Computed values

formula	case	method	remark	energy required for removal at the least strongly held site found, any ligands being taken from the surface [eV]
initially bare Si(100), with buckled dimers (p(2×2)), after adsorbing 13.5 Br per nm²	removal of one surface atom as SiBr3(g), 1.18 nm² cell	RPBE//r2SCAN+rVV10	not checked against measurements; a rebuilt layer, which a real surface needn't reach; an upper bound	0.80
N/Al(111) with 14.5 N atoms nm⁻² adsorbed on the originally clean surface	removal of one surface atom as Al(g), 0.83 nm² surface cell	r2SCAN+rVV10	not checked against measurements; a rebuilt layer, which a real surface needn't reach; an upper bound	4.83
initially bare Si0.5Ge0.5(100), with buckled dimers (p(2×2)), after adsorbing 8.2 F per nm²	removal of one surface atom as SiF4(g), 1.23 nm² surface cell	rev-vdW-DF2//r2SCAN+rVV10	not checked against measurements; a rebuilt layer, which a real surface needn't reach; an upper bound; one random arrangement of the alloy	1.47
F/Cu(111) with 13.7 F atoms nm⁻² adsorbed on the originally clean surface	removal of one surface atom as CuF2(g), 0.66 nm² surface cell	rev-vdW-DF2//r2SCAN+rVV10	not checked against measurements; a rebuilt layer, which a real surface needn't reach; an upper bound	2.86